Calculated properties

With DFT-HSE06, we obtain for W3O5 [Pnma] a formation energy of -1.71 eV/atom.

With DFT-r2SCAN, we obtain for monoclinic Mn<sub>3</sub>NiSi<sub>4</sub> [P2<sub>1</sub>] a formation energy of -0.35 eV/atom.

With r2SCAN+rVV10, we obtain for monoclinic UReO<sub>6</sub> [P2<sub>1</sub>/c] a formation energy of -2.48 eV/atom.

Calculations on Na19Sm13Bi8O40 [P1] with r2SCAN+rVV10 yield a formation energy of -2.43 eV/atom.

Calculations on orthorhombic Sc<sub>2</sub>Ag<sub>3</sub>Ge<sub>3</sub> [Amm2] with DFT-r2SCAN yield a formation energy of -0.38 eV/atom.

Calculations on monoclinic YNi<sub>2</sub>F<sub>7</sub> [P2<sub>1</sub>] with r2SCAN+U yield a formation energy of -3.17 eV/atom.

Calculations on triclinic MgAl<sub>2</sub>SiO<sub>6</sub> [P-1] with DFT-r2SCAN yield a formation energy of -3.17 eV/atom.

With DFT-r2SCAN, we obtain for monoclinic LuAlB<sub>2</sub>O<sub>6</sub> [C2/c] a formation energy of -3.12 eV/atom.